| Compound | Symmetry | System | Theory | Result |
|---|---|---|---|---|
| Hf3Rh6Zn2Ga | Immm | - | PET-MAD-S 1.6 (machine-learned potential) | G_VRH 72.03 GPa; Young's modulus (Voigt–Reuss–Hill average) 193.3 GPa; highest zone-center phonon frequency of the computed cell 206.6 cm⁻¹; energy relative to the composition-weighted average of HfRh2Zn and HfRh2Ga in their Fm-3m forms -2.541 meV/atom; νH 0.342; polycrystalline longitudinal sound velocity 4.913 km s⁻¹ |
| GaNbO4 (gallium niobium oxide) | C2/m, No. 12 | - | HISS | calculated direct gap Eg,dir 6.214 eV |
| Cu2Al intermetallic | Fm-3m, No. 225 | - | HISS | electronic density of states near the Fermi level (within about 0.2 eV) 0.328 states/eV per atom; average band velocity magnitude at EF 13.46 10⁵ m/s |
| AgEuFSe | P4/nmm, No. 129 | +1% axial strain in the [110] direction | DFT-r2SCAN | electronic density of states near the Fermi level (within about 0.2 eV) 2.318 states/eV per atom; degree of spin polarisation around EF 99.29 %; largest on-site spin moment 6.804 μB; strain energy per atom 0.430 meV/atom; axial stress under uniaxial loading (tensile positive) 0.688 GPa |
| FrAgF5 (francium silver fluoride) | C2/m, No. 12 | - | HISS | cell volume per atom 19.2 A^3/atom |
| Ga2Al3P3Sb2 | R3m | - | SevenNet-l3i5 (machine-learned potential) | wavenumber of the lowest-lying optical phonon at the Brillouin zone centre (negative if imaginary) 43.25 cm⁻¹ |
| ε-InSe | - | - | rev-vdW-DF2 | cell volume per atom 29.9 A^3/atom |
| Sc2Pd2Zn intermetallic | Immm, No. 71 | with the lattice vectors of Sc2Ni2Zn | DFT-HSE06 | calculated band gap 0.00 eV |